Calculations on an In atom (bonded to 5 O at 2.06 to 2.23 Å) in amorphous 3:2:1 indium-gallium-zinc oxide (quenched, defect-free, sample ID 7) with HSE06 on r2SCAN geometries (remark: such values missed their lab check, which had only other elements; a learned potential made the glass) yield a C_Q(¹¹⁵In) of -121 MHz. Calculations on an O atom (in a molecule with no bond to the surface; bonded to C and Pd; one of 4 alike) of intact adsorbed Pd(acac)2 on α-cristobalite SiO2(101) with 4.9 single silanols per nm² (coverage 0.61 per nm²) with r2SCAN ΔSCF on r2SCAN+rVV10 geometries (remark: its lab check passed, but had no case like this) yield an O 1s core-level binding energy (CLBE, from the surface's pre-adsorption vacuum level, aligned to one measured peak) of 537.88 eV, an O 1s relative binding energy (substrate line set to zero) of -0.09 eV, an initial-state term of ΔE_B(O 1s) relative to the substrate line of 0.90 eV and a final-state contribution to the O 1s core-level shift relative to the substrate peak of -0.99 eV. With r2SCAN+rVV10, we obtain for one H2 molecule in glassy In2O3 (at one cell's bottleneck, in a ring of 4 In and 4 O atoms, centred 1.81 Å from the nearest atom of the undisturbed glass, closest contact H to O 1.89 Å) (remark: a learned potential made the glass; bonds of the glass change; for the intact gas, which may also react with the glass) a jump length across the barrier of 2.7 Å, a maximum net host-atom displacement Δr_max for the jump of 1.1 Å, a diffusion barrier of that individual hop from its less stable site, with coarser settings of 0.45 eV and a single-jump E_a from the more stable side (coarser settings) of 0.48 eV. With optB88-vdW//rev-vdW-DF2, we obtain for RhCl(PF3)2* dissociation to Rh(PF3)2* + Cl* on Al/Rh(211) with 5.6 Al atoms/nm² (surface cell area 1.78 nm²) (remark: the same calculation in rev-vdW-DF2 missed its lab check on clean surfaces' barriers) a transition-state level on the energy profile, with the gas-phase reactant as zero of -3.89 eV. With DFT-r2SCAN, we obtain for a Zn atom (bonded to 5 O at 1.93 to 2.23 Å) in amorphous 2:1:3 indium-gallium-zinc oxide (quenched, defect-free, sample ID 5) (remark: such values missed their lab check; a learned potential made the glass) a ⁶⁷Zn NQCC (C_Q) of -25.4 MHz and a quadrupole asymmetry parameter η of 0.22. Calculations on C on B's site next to a vacancy of B in h-BN (P63/mmc) (at the measured lattice, charge -1, spin 1/2, about Cs symmetry, nucleus: B with 3 N at 1.40 to 1.49 Å, 3.75 Å from the atom with the most spin) with r2SCAN on HSE06 geometries (remark: in a test radical the isotropic part was over 25% off the all-electron value) yield an isotropic ¹¹B hyperfine coupling constant of 6.89 MHz and a ¹¹B anisotropic hyperfine constant b (A∥ = a + 2b) of 5.08 MHz. Calculations on a Ti atom (bonded to 4 N, and to As of the surface) of intact adsorbed Ti(NMe2)4 on GaAs(110) (clean surface) (θ = 0.74 nm⁻²) with PBEsol ΔSCF on r2SCAN+rVV10 geometries (remark: not checked against measurements; less sure, as electrons probably drifted into a level that the hole pulls down; less sure for a transition metal in a compound) yield a core-level Ti 2p3/2 binding-energy shift (relative to Ti bonded to 4 N in gaseous Ti(NMe2)4) of 0.48 eV. Calculations on an O atom (in C6MoO5; bonded to C; one of 4 alike) of reacted Mo(CO)6 (split into C6MoO5 (on Si and Ti) and O (on Si and Ti)) on clean (001)-oriented C54 TiSi2 surface (θ = 0.64 nm⁻²) with PBEsol ΔSCF on r2SCAN+rVV10 geometries (remark: its lab check passed, but had no case like this; the thin slab distorts; the surface is metastable, as it has a lower form; other products may be lower) yield an O 1s core-level binding energy relative to E_F (calibrated against one experimental peak) of 532.55 eV. Calculations on the band of the O-H stretch of hydrogen-bonded OH bonded to Si (4 modes per cell) at the reacting site before the step O-H* + Hf(NMe2)4 → O-Hf(NMe2)3* + HNMe2 on β-phase Si3N4 (0001) surface with areal densities of 6.0 OH/nm² and 6.0 NH/nm² (cell area 1.5 nm²) with rev-vdW-DF2 (remark: such values missed their lab check in r2SCAN+rVV10) yield a harmonic freq. (intensity-weighted avg.) of 3443 cm-1. Calculations on the Si–H bond of SiH2(CH3)–H, a cluster model of hydrogen-rich SiC or SiCO, cleaved by OH⁻ in water (3 extra explicit H2O, [etchant] = 1 M, associative alternative to the lowest pathway found) with ωB97M-V/SMD//B3LYP-D4 (remark: this method missed its lab check) yield an overall free-energy barrier ΔG‡ (25 °C, largest climb from the reactants or any earlier minimum) of 80.5 kJ/mol. Calculations on the band of the up-and-down vibration of H bonded to three Ru (one mode per cell) at the reacting site after the step RuCp2 → C10H9Ru* + H* (RuCp2 dissociates at a C-H bond of a ring) on clean Ru(0001) surface (cell area 1.0 nm²) with rev-vdW-DF2 (remark: not checked against measurements; the product may have lower forms) yield a surface-normal component of the infrared intensity per cell of 0.0 km/mol. Calculations on thermal ALD of HfSi on Si-terminated HfSi(210) (axes b < c < a) from Hf(N(CH3)2)3Cp, then SiH2I2 (doses: 10 Pa for 2 s then 100 Pa for 10 s, with 5 s purges) with a mean-field microkinetic model on RPBE//rev-vdW-DF2 (worse than guessing on published processes) (remark: this model missed its lab check; the model has no sink for the precursor's carbon, so any that stays limits growth; no growth of HfSi; that may be false, as this functional puts deposition too far uphill) yield a net GPC (Hf, 400 °C) of 0.00 atoms/nm² and a net GPC (Si, 400 °C) of 0.00 atoms/nm².